Crystal	Space group	System	Theory	Remark	Result
hollandite Ir4KO8	No. 87	O-site F (site 2 of 2), with 12.5% fluorine	DFT-PBE	-	density of states within about 0.4 eV of the Fermi energy 0.464 states/eV per atom
costibite CoSbS	Pmn21	Fe substituting for Co, 1 in 8	revPBE	doubtful	density of states within about 0.4 eV of the Fermi energy 0.287 states/eV per atom
Nb4P4SeS3	No. 5	-	DFT-r2SCAN	doubtful: the average over energy may be far from the value at the Fermi level itself, and can even change the other way	density of states within about 0.4 eV of the Fermi energy 0.470 states/eV per atom
GeFe2O4	I41/amd	Al substituting for Ge, 1 in 4	DFT-PBEsol	-	density of states within about 0.4 eV of the Fermi energy 0.443 states/eV per atom; spin polarization P close to the Fermi level -97.99 %; net μ_spin per cell 33 μ_B; largest single-site spin moment (m_max) 3.637 μ_B